Calculated properties

AM05 gives Ag2 Al5 Sr1 (Immm, #71) a density of states within about 0.4 eV of the Fermi level of 0.302 states/eV per atom. hybrid DFT (HSE06) gives Ag4 Cu1 La5 (P4/mmm, #123) a density of states within about 0.4 eV of the Fermi level of 0.779 states/eV per atom. LAK predicts that Co1 Cu1 Si1 (P-62m, #189) has a density of states within about 0.4 eV of the Fermi level of 0.354 states/eV per atom. DFT (PBEsol) gives a Pd atom occupying a Si lattice site (Pd_Si) in Hf2Si (dihafnium silicide) (I4/mcm, #140) (doped with 12.5% palladium) a density of states within about 0.4 eV of the Fermi level of 0.645 states/eV per atom. DFT (PBEsol) predicts that an Ag atom occupying a Pd lattice site (Ag_Pd) (site 2 of 3) in Cu1 Ga3 Pd4 Y2 (C222, #21) (1 in every 12 substituted) (remark: doubtful: it relaxed to a cell whose proportions differ from the given one's by over 8%) has a density of states within about 0.4 eV of the Fermi level of 0.528 states/eV per atom. optB86b-vdW predicts that Fe3GaSi2 (P6/mmm) has a density of states within about 0.4 eV of the Fermi level of 0.647 states/eV per atom, a spin polarisation near the Fermi level of -52.71 % and a largest spin moment on one atom of 1.434 μB. DFT (r2SCAN) predicts that an In atom occupying a Ti lattice site (In_Ti) (6-fold site) in epsilon-titanium monoxide (1 in every 18 substituted) has a density of states within about 0.4 eV of the Fermi level of 0.152 states/eV per atom. optB88-vdW predicts that Ca1 Pd1 Y2 (P4/mmm, #123) has a density of states within about 0.4 eV of the Fermi level of 1.151 states/eV per atom.